Computed values

Task: estimate the r²SCAN result for AuBaCu5P2 [P4/mmm, no. 123].
Answer: mean atomic volume 16.8 Å³ per atom

Q: What does r²SCAN give for Ti5Al2C3 [R-3m]?
A: The mean interband ε″ (800–2500 nm) is 25.

Task: estimate the r²SCAN result for ordered Mg0.7Zn0.3 [P6_3mc, no. 186].
Answer: Fermi-level DOS projected onto Zn 3d orbitals (per eV per Zn atom) 0.004

Q: What does r²SCAN give for SrIrCuAl5 [Imm2]?
A: The nearest-neighbour Cu–Al distance is 2.34 Å, the nearest-neighbour Ir–Al distance is 2.39 Å and the nearest-neighbour Sr–Cu distance is 3.26 Å.

Q: What does r²SCAN+U give for CdF11Np2 [Ibam, no. 72]?
A: The μ0M is 0.25 T and the spin polarization ratio at the Fermi level is 100 %.

Task: estimate the r²SCAN+rVV10 result for PbC2O4·2H2O [Pnma, no. 62].
Answer: linear pressure coefficient of Eg -120 meV/GPa, computed slope of Eg versus the natural logarithm of volume 3.72 eV, computed hydrostatic deformation potential of the lowest direct gap (dE/d ln V) 3.12 eV and bulk modulus (K) 31.1 GPa

Q: What does r²SCAN give for BrLiSrTe [R-3m, no. 166]?
A: The bandgap (r2SCAN, SOC not included) is 3.30 eV.

Task: estimate the r²SCAN+rVV10 shifted to the HSE06 gap result for CaPSbSrZn [Cmc2_1, no. 36].
Answer: long-wavelength limit of the optical refractive index n∞ 2.99, high-frequency dielectric constant ε∞ 8.92, index of refraction at 589 nm 3.68, birefringence Δn at long wavelengths 0.217, birefringence at 589 nm 0.394 and energy at which direct absorption first reaches 1 per micrometre 1.92 eV

Q: What does r²SCAN+rVV10 give for As2Ba2Be [Ibam, no. 72]?
A: The me* along c is 0.18 m_e, the electron effective mass me* along the a direction is 0.75 m_e and the electron effective mass along the b axis is 1.0 m_e.

Q: What does r²SCAN give for MgPtSc2 [P4/mmm, no. 123]?
A: The electric field gradient Vzz at Sc is 1.04 ×10²¹ V/m², the quadrupole asymmetry parameter for scandium is 0.00, the magnitude of CQ(Sc) is 5.52 MHz, the highest NQR transition frequency for Sc is 1.18 MHz, the electric field gradient Vzz at Mg is 0.89 ×10²¹ V/m² and the quadrupole asymmetry parameter for magnesium is 0.00.

Task: estimate the r²SCAN result for Y4GaSiN [Cmcm].
Answer: Si 3p orbital occupancy per atom 3.3, mean energy of the filled silicon 3p states measured from the Fermi level -2.13 eV, N 2p orbital occupancy per atom 4.1 and mean energy of the filled nitrogen 2p states measured from the Fermi level -3.93 eV

Q: What does r²SCAN give for In2LaPd2 [P2_1/m, no. 11]?
A: The interband imaginary permittivity ε″ at 0.5 eV is 73, the interband imaginary permittivity ε″ at 0.75 eV is 55, the interband imaginary permittivity ε″ at 1 eV is 38, the interband imaginary permittivity ε″ at 1.25 eV is 28, the interband imaginary permittivity ε″ at 1.5 eV is 20 and the interband imaginary permittivity ε″ at 2 eV is 13.

Q: What does r²SCAN give for Au3Ba2Ge4Pt [P-4m2, no. 115]?
A: The Ge 4s orbital occupancy per atom is 1.7, the mean energy of the filled germanium 4s states measured from the Fermi level is -8.46 eV, the Ge 4p orbital occupancy per atom is 3.1 and the mean energy of the filled germanium 4p states measured from the Fermi level is -3.17 eV.

Task: estimate the r²SCAN result for B4Co4Tm [P4_2/nmc, no. 137].
Answer: average partial charge on thulium by Bader partitioning 1.73 e, average partial charge on cobalt by Bader partitioning -0.01 e and average partial charge on boron by Bader partitioning -0.42 e

Task: estimate the HSE result for AlFe2V [P4/mmm, no. 123].
Answer: size of the largest magnetic moment inside any iron atomic sphere 1.26 μB

Task: estimate the r²SCAN result for AcAl2 [P6/mmm, no. 191].
Answer: reflection dip wavelength λ_dip 660 nm and dip reflectivity R_dip 42 %